## monoclinic C<sub>13</sub>H<sub>18</sub>BrClO<sub>3</sub> in P2<sub>1</sub>
r2SCAN+rVV10 shifted to the HSE06 gap results
refractive index at 589 nm at 35° to the c axis: 1.63
refractive index for 589 nm light polarised at an angle of 35° to the a-axis: 1.70
refractive index n along [010] at λ = 589 nm: 1.73

## triclinic C<sub>4</sub>H<sub>10</sub>BClN<sub>2</sub>O in P-1
r2SCAN+rVV10 results
elastic constant C<sub>24</sub>: -2.1 GPa
elastic constant C<sub>25</sub>: 1.8 GPa
elastic constant C<sub>26</sub>: -4.6 GPa
elastic constant C<sub>34</sub>: -4.3 GPa
elastic constant C<sub>35</sub>: -1.4 GPa
elastic constant C<sub>36</sub>: -1.1 GPa

## orthorhombic Nb<sub>10</sub>Ga<sub>3</sub>Sn<sub>3</sub> intermetallic in Fmm2
r2SCAN meta-GGA results
real part of the dielectric function at 633 nm: 3.2
imaginary part of the relative permittivity at 633 nm: 23

## monoclinic KCuSbBr<sub>6</sub> in C2
r2SCAN+U+rVV10 results
computed E<sub>g</sub>: 0.43 eV

## monoclinic potassium copper plutonium chloride (K<sub>3</sub>Cu<sub>2</sub>PuCl<sub>9</sub>) in C2/m
r2SCAN+U+rVV10 results
saturation magnetization: 0.12 T
DOS spin polarization at E<sub>F</sub>: 100 %

## monoclinic C<sub>10</sub>H<sub>12</sub>Cl<sub>2</sub>O<sub>4</sub> in P2<sub>1</sub>/c
r2SCAN meta-GGA results
r2SCAN E<sub>g</sub> w/o SOC: 2.77 eV

## monoclinic Ba<sub>3</sub>PdIn intermetallic in C2/m
r2SCAN meta-GGA results
5p orbital population per Ba atom (occupied states): 6.0
barium 5p band centre (filled states only, Fermi level at zero): -14.24 eV
4d orbital population per Pd atom (occupied states): 9.7
palladium 4d band centre (filled states only, Fermi level at zero): -2.60 eV
5s orbital population per In atom (occupied states): 1.7
indium 5s band centre (filled states only, Fermi level at zero): -4.92 eV

## CaBiTaO6 in P-31c
r2SCAN meta-GGA results
mean atomic volume: 14.1 A^3/atom

## WMo in P4/nmm
r2SCAN meta-GGA results
K<sub>0</sub>: 296 GPa

## orthorhombic yttrium aluminum silicide (Y<sub>4</sub>AlSi<sub>3</sub>) in Pmm2
r2SCAN meta-GGA results
Drude plasma energy ħΩ_p: 3.40 eV
r.m.s. Fermi speed: 4.22 ×10⁵ m/s
ρλ: 18.7 ×10⁻¹⁶ Ω m²
min. plasma freq.: 1.72 eV
ħω_p (max): 5.03 eV
ρλ along the most favorable axis: 8.54 ×10⁻¹⁶ Ω m²

## orthorhombic radium lead fluoride (Ra<sub>2</sub>PbF<sub>6</sub>) in Immm
r2SCAN shifted to the HSE06 gap results
static index of refraction (electronic only): 1.62
optical dielectric constant: 2.61
589 nm refractive index: 1.63
long-wavelength birefringence: 0.001
birefringence at a wavelength of 589 nm: 0.001
Abbe number: 56

## trigonal Mg<sub>2</sub>Rh<sub>3</sub>Bi intermetallic in P-3m1
r2SCAN meta-GGA results
Drude plasma energy ħΩ_p: 3.50 eV
r.m.s. Fermi speed: 4.48 ×10⁵ m/s
ρλ: 20.7 ×10⁻¹⁶ Ω m²
min. plasma freq.: 3.33 eV
ħω_p (max): 3.82 eV
ρλ along the most favorable axis: 19.6 ×10⁻¹⁶ Ω m²

## tetragonal lanthanum magnesium palladium antimonide (La<sub>2</sub>MgPd<sub>4</sub>Sb<sub>3</sub>) in P-4m2
r2SCAN meta-GGA results
E<sub>f</sub>: -0.98 eV atom⁻¹

## FrNaAg2Po2 in P-3m1
r2SCAN+rVV10 results
E<sub>f</sub>: -0.54 eV atom⁻¹

## Y3AgSiSe7 in P63
r2SCAN meta-GGA results
⟨V<sub>Bader</sub>⟩(Ag): 18.8 Å3
⟨V<sub>Bader</sub>⟩(Y): 15.7 Å3
⟨V<sub>Bader</sub>⟩(Si): 7.8 Å3
⟨V<sub>Bader</sub>⟩(Se): 30.0 Å3

## monoclinic C<sub>8</sub>H<sub>13</sub>NO<sub>3</sub>S in P2<sub>1</sub>
r2SCAN+rVV10 results
conduction-band effective mass at 6° from [101]: 1.9 m_e
conduction-band effective mass at 13° from [10−1]: 3.0 m_e